Computed values

r²SCAN run on Y2RuPdGa4 (Amm2) finished: states at the Fermi level per eV per atom of its element (Y 4d) = 0.82, states at the Fermi level per eV per atom of its element (Ru 4d) = 1.30, states at the Fermi level per eV per atom of its element (Pd 4d) = 0.21, states at the Fermi level per eV per atom of its element (Ga 4s) = 0.047, states at the Fermi level per eV per atom of its element (Ga 4p) = 0.45
r²SCAN run on VNi9Sb2 (P4/mmm) finished: states at the Fermi level per eV per atom of its element (V 3d) = 0.85, states at the Fermi level per eV per atom of its element (Ni 3d) = 0.55, states at the Fermi level per eV per atom of its element (Sb 5s) = 0.017, states at the Fermi level per eV per atom of its element (Sb 5p) = 0.44